We ran r2SCAN on intermetallic PtAg2Au (C2/m, #12) and found that its reflectance (λ = 450 nm) is 50 %, its reflectance (λ = 550 nm) is 57 %, its reflectance (λ = 633 nm) is 61 % and its reflectance (λ = 650 nm) is 62 %.
We ran r2SCAN on TaNbSe3 (P21/m) and found that its reflectance (λ = 450 nm) is 38 %, its reflectance (λ = 550 nm) is 38 %, its reflectance (λ = 633 nm) is 37 % and its reflectance (λ = 650 nm) is 37 %.
When SrCd2 (Imma) is calculated with r2SCAN, the reflectance (λ = 450 nm) is 61 %, the reflectance (λ = 550 nm) is 66 %, the reflectance (λ = 633 nm) is 68 % and the reflectance (λ = 650 nm) is 69 %.
We ran r2SCAN on chromium iron germanide (Cr2Fe3Ge2) (R3m, #160) and found that its reflectance (λ = 450 nm) is 52 %, its reflectance (λ = 550 nm) is 54 %, its reflectance (λ = 633 nm) is 56 % and its reflectance (λ = 650 nm) is 55 %.
When calcium nickel gallium silicide (Ca2Ni4GaSi3) (P-4m2, #115) is calculated with r2SCAN, the reflectance (λ = 450 nm) is 49 %, the reflectance (λ = 550 nm) is 59 %, the reflectance (λ = 633 nm) is 57 % and the reflectance (λ = 650 nm) is 59 %.
When La6CoIrSn2 (C2/m) is calculated with r2SCAN, the reflectance (λ = 450 nm) is 53 %, the reflectance (λ = 550 nm) is 50 %, the reflectance (λ = 633 nm) is 48 % and the reflectance (λ = 650 nm) is 47 %.
When Y2CoRh (P4/mmm) is calculated with r2SCAN, the reflectance (λ = 450 nm) is 48 %, the reflectance (λ = 550 nm) is 51 %, the reflectance (λ = 633 nm) is 57 % and the reflectance (λ = 650 nm) is 57 %.
We ran r2SCAN on intermetallic Sc6Mo7 (R-3m, #166) and found that its reflectance (λ = 450 nm) is 55 %, its reflectance (λ = 550 nm) is 62 %, its reflectance (λ = 633 nm) is 62 % and its reflectance (λ = 650 nm) is 62 %.